Computed values

Formula & Symmetry & Theory & N(E) within ~0.4 eV of E$_F$ [states/eV per atom] \\
\hline
Hf$_2$V & P4/nmm, #129 & MS0 & 1.248 \\